DFT results

| Crystal | Symmetry | Theory | cV(298 K) [J/(g K)] |
|---|---|---|---|
| Sr₆(BP₄O₁₆)(PO₄) | I4̄c2 | r²SCAN | 0.529 |
| Ca₃BiO₃Cl₃ | Pnma | r²SCAN | 0.453 |
| FeAsSe | P2₁/c | r²SCAN | 0.321 |
| BiIn₂SbO₈ | Cmmm | r²SCAN | 0.333 |
| Fe(TeO₃)F | P2₁/c | r²SCAN+U | 0.469 |
| CaRhF₆ (calcium rhodium fluoride) | R3̄ | r²SCAN | 0.652 |
| Gd₃MoO₇ (gadolinium molybdenum oxide) | P2₁2₁2₁ | r²SCAN+U | 0.324 |
| Lu3CuO6 | P-1 | r²SCAN | 0.288 |
| CaSnB₂S₆ | R3̄ | r²SCAN | 0.543 |
| RbZn(SO₄)Cl | P2₁/c | r²SCAN | 0.520 |
| Ti₃O₅ (titanium oxide) | C2/m | r²SCAN+U | 0.669 |
| Sr₃VN₃ (strontium vanadium nitride) | Cmcm | r²SCAN | 0.412 |
| Fr-K-Au-Bi compound FrK₂Au₃Bi₂ | R3̄m | r²SCAN+rVV10 | 0.150 |
| MgFeV(P2O7)2 | P1 | r²SCAN+U | 0.693 |
| GdRuO₄ (gadolinium ruthenium oxide) | P1̄ | r²SCAN | 0.360 |
| Cs₂NaCoF₆ (cesium sodium cobalt fluoride) | C2/m | r²SCAN+U | 0.484 |
| Bi₂TeS₂ | R3m | r²SCAN+rVV10 | 0.197 |
| Mg2Sn2AsP3 | C2 | r²SCAN+rVV10 | 0.394 |
| CaSc2O4 | Cmcm | r²SCAN | 0.702 |
| ordered Sr₃.₅Ca₀.₅PdO₆ | R32 | r²SCAN | 0.432 |
| K₇Fe₅S₁₀ (potassium iron sulfide) | C2/c | r²SCAN+rVV10 | 0.580 |
| CaPdF6 | R-3 | r²SCAN | 0.628 |
| Lu2NiMnO6 | P21/c | r²SCAN+U | 0.342 |
| CdGa₄Sb₄S | R3m | r²SCAN+rVV10 | 0.259 |
| LaBi₂O₄I | P4/mmm | r²SCAN | 0.234 |
| Hg₄OF₆ | P6₃mc | r²SCAN | 0.268 |
| In₂Se₃ (indium selenide) | C2/m | r²SCAN+rVV10 | 0.258 |
| GaSiO₃ | P3̄1m | r²SCAN | 0.545 |
| MnFeSi2O6 | C2/c | r²SCAN+U | 0.642 |
| TiSnO₃ (titanium tin oxide) | P2₁/m | r²SCAN+rVV10 | 0.454 |
| ordered Na₀.₅Li₀.₅PbBr₃ | R3 | r²SCAN+rVV10 | 0.263 |
| K₂MoO₃S | C2/m | r²SCAN | 0.570 |